DFT-r2SCAN run on 4H-silicon carbide (P63mc, No. 186), (V_Si–P_Si) defect complex, 4H polytype, charge 0, Cs symmetry, atom: the defect's P, with 4 C as neighbours (remark: the ground state's spin is unsure) finished: largest wavenumber from the one-atom partial Hessian (rest of the lattice frozen) = 524 1/cm, second-highest vibrational wavenumber from the single-atom partial Hessian (all other atoms frozen) = 517 1/cm, Einstein-oscillator wavenumber ν̃_E for one atom vibrating along its axis of smallest force constant in an otherwise rigid lattice = 480 1/cm
DFT-r2SCAN run on diamond cubic Si (Fd-3m), interstitial C next to interstitial C, charge -1, C2h symmetry, atom: the defect's C with the longer distance to its nearest Si, with 3 Si as neighbours finished: largest wavenumber from the one-atom partial Hessian (rest of the lattice frozen) = 1011 1/cm, second-highest vibrational wavenumber from the single-atom partial Hessian (all other atoms frozen) = 614 1/cm, Einstein-oscillator wavenumber ν̃_E for one atom vibrating along its axis of smallest force constant in an otherwise rigid lattice = 298 1/cm
DFT-r2SCAN run on monoclinic HfO2 (P21/c), Si on Hf's site next to interstitial N, charge -1, at a 4-fold site of O, C1 symmetry, atom: the defect's N, with 1 O, 1 Si and 2 Hf as neighbours finished: largest wavenumber from the one-atom partial Hessian (rest of the lattice frozen) = 763 1/cm, second-highest vibrational wavenumber from the single-atom partial Hessian (all other atoms frozen) = 716 1/cm, Einstein-oscillator wavenumber ν̃_E for one atom vibrating along its axis of smallest force constant in an otherwise rigid lattice = 361 1/cm
DFT-r2SCAN run on alpha-quartz silica, (Zr_Si–P_Si) defect complex, charge +1, C1 symmetry, atom: the defect's P, with 4 O as neighbours finished: largest wavenumber from the one-atom partial Hessian (rest of the lattice frozen) = 794 1/cm, second-highest vibrational wavenumber from the single-atom partial Hessian (all other atoms frozen) = 751 1/cm, Einstein-oscillator wavenumber ν̃_E for one atom vibrating along its axis of smallest force constant in an otherwise rigid lattice = 740 1/cm
DFT-r2SCAN run on α-alumina (R-3c, No. 167), (H_i–N_O) defect complex, charge +1, C1 symmetry, atom: the defect's N, with 1 H and 4 Al as neighbours finished: largest wavenumber from the one-atom partial Hessian (rest of the lattice frozen) = 893 1/cm, second-highest vibrational wavenumber from the single-atom partial Hessian (all other atoms frozen) = 639 1/cm, Einstein-oscillator wavenumber ν̃_E for one atom vibrating along its axis of smallest force constant in an otherwise rigid lattice = 464 1/cm
DFT-r2SCAN run on beta-silicon nitride, (O_N–C_Si) defect complex, charge +1, Cs symmetry, atom: the defect's C, with 3 N as neighbours finished: largest wavenumber from the one-atom partial Hessian (rest of the lattice frozen) = 1097 1/cm, second-highest vibrational wavenumber from the single-atom partial Hessian (all other atoms frozen) = 1029 1/cm, Einstein-oscillator wavenumber ν̃_E for one atom vibrating along its axis of smallest force constant in an otherwise rigid lattice = 674 1/cm